Calculated properties

| compound | symmetry | case | functional | remark | result |
|---|---|---|---|---|---|
| Hf2Ti2CN3 | P4/mmm | Si substituting for C, 1 in 4 | LDA | - | density of states within about 0.4 eV of the Fermi level 0.379 states/eV per atom |
| (112̄0)-oriented Hf1 N2 Zn1 surface | P3m1, trigonal | slab thickness = 4.8 Å | HSE06 | - | ionization potential 4.7 eV |
| DyCuOSe | P4/nmm | (100) surface, 3.8 Å film | r2SCAN | not the ground state | magnetic moment 1.2 μB/atom |
| Al5NP4 | I-4 | neutral N-on-P antisite, 30-atom cell | HSE06 | - | calculated widest gap near the Fermi level 2.175 eV; calculated gap between filled and empty levels 2.175 eV |
| S2 Sn1 Zn1 | - | indium dopant on a zinc site (In_Zn) in a sheet, on 1 of 8 sublattice sites | HSE06 | - | lattice constant a 3.849 Å; lattice constant b 10.42 Å; height between the outermost atoms 3.340 Å; mean distance from the doped site to its 4 nearest neighbours 2.665 Å; change in area per atom 1.498 % |
| B2 Nb3 | P4/mbm, tetragonal | bromine dopant on a boron site (Br_B), on 1 of 12 sublattice sites | r2SCAN | - | lattice constant a 6.268 Å; lattice constant c 3.335 Å; mean distance from the doped site to its nearest neighbour 2.391 Å; change in volume per atom 3.195 % |
| (110)-oriented Co5 Hf4 Zr1 surface | P4/mmm, tetragonal | slab thickness = 8.8 Å | HSE06 | - | magnetic moment 0.4 μB/atom |
| Sc2Ni6Si | P-3m1 | (0001) surface, 15.9 Å film | PBEsol | - | surface energy 1.8 J/m2 |
| Cl6 Ge1 Li2 Pb1 | R3, rhombohedral | neutral germanium on the lithium site (Ge_Li) (site 2 of 2), 40-atom simulation cell | BEEF-vdW | - | net spin moment of the cell 0.999 μB; largest spin moment on one atom 0.112 μB |
| (110)-oriented Ag1 In1 Y4 surface | P4/mmm, tetragonal | slab thickness = 10.0 Å | r2SCAN | - | density of states within about 0.2 eV of the Fermi level 1.224 states/eV per atom |
| (010)-oriented Cs1 Se2 Te1 Tl1 surface | C2/m, monoclinic | slab thickness = 10.7 Å | PBEsol+D3(BJ) | - | calculated band gap 0.9 eV |
| S3 Si1 Sr1 | Pm3̄m, cubic | - | r2SCAN | - | bulk modulus 75 GPa |
| KNa2AsI6 | R3 | neutral K-on-Na antisite (site 2 of 2), 40-atom cell, from the pure elements | PBEsol | - | formation energy -0.4 eV |
| (110)-oriented Pb5 Se4 Te1 surface | I4/mmm, tetragonal | slab thickness = 12.4 Å | r2SCAN | - | electron affinity 3.4 eV |
| Au1 Co1 Sn6 | R3̄, rhombohedral | silver dopant on a gold site (Ag_Au), on 1 of 4 sublattice sites | SOGGA11 | - | density of states within about 0.4 eV of the Fermi level 0.527 states/eV per atom |
| Ga3AlP2SbAs | P1 | - | PET-OMat-S (machine-learned potential) | - | shear modulus (Hill average) 38.58 GPa; Young's modulus (Hill average) 95.89 GPa; highest zone-centre vibration of the computed cell 390.6 cm⁻¹; energy of mixing from Ga3AlP2Sb2 and Ga3AlP2As2 in the Pm structure 10.71 meV/atom; Poisson's ratio (Hill average) 0.243; Vickers hardness (empirical estimate) 5.825 GPa |
| (112̄0)-oriented Al2 Mo1 N2 Zr3 surface | P3m1, trigonal | slab thickness = 4.8 Å | r2SCAN+D3(BJ)-ATM | - | work function 3.4 eV |
| pyrochlore Sc2Si2O7 | Fd-3m | - | rev-vdW-DF2 | - | calculated widest gap near the Fermi level 3.810 eV; calculated gap between filled and empty levels 3.810 eV |
| Mo1 Rh3 Zn2 | P4/mmm, tetragonal | - | PBEsol | - | volume 14 Å³/atom |
| TlCdZrF7 | Cmcm | neutral Tl-on-Zr antisite, 40-atom cell, from the pure elements | PBEsol | - | formation energy 11.7 eV |
| Li2MgCl4 | Cmmm | Ca substituting for Mg, 1 in 4 | PBEsol | - | substitution energy -1.2 eV |
| Mg3 Pt2 Zr1 | Pmc2₁, orthorhombic | - | r2SCAN+SOC | doubtful: it includes the strain energy of another functional's geometry | formation energy -0.8 eV/atom |
| Ga3 N1 P2 | R3, rhombohedral | - | PBE0 | - | calculated widest gap near the Fermi level 1.029 eV; calculated gap between filled and empty levels 1.029 eV |
| (100)-oriented Ac1 H1 O2 surface | P2₁, monoclinic | slab thickness = 17.0 Å | MS2 | - | ionization potential 4.5 eV |